First-principles data

## Ga3PAs2 (P3m1), P3m1-type order, 33% pairs of dissimilar atoms
RPBE results
remark: doubtful: it includes the strain energy of another functional's geometry
total-energy difference E − E(ordered P63mc): -0.015 meV per atom

## Zn2MgO3 (P3m1), P3m1-type order, 17% pairs of dissimilar atoms
SevenNet-0+D3(BJ) (machine-learned potential) results
total-energy difference E − E(ordered P63mc): 2.216 meV per atom

## PbSiC2 (P3m1), P3m1 order with 25% unlike pairs
PET-OMat-S (machine-learned potential) results
total-energy difference E − E(ordered P63mc): 23.88 meV per atom

## ZrSiC2 (P3m1), P3m1-type order, 38% pairs of dissimilar atoms
PW91 results
remark: doubtful: it includes the strain energy of another functional's geometry
total-energy difference E − E(ordered P63mc): -39.18 meV per atom

## TaSSe (P-3m1), P-3m1 order with 10% unlike pairs
DFT (PBE) results
remark: doubtful: it includes the strain energy of another functional's geometry
total-energy difference E − E(ordered P63mc): 0.257 meV per atom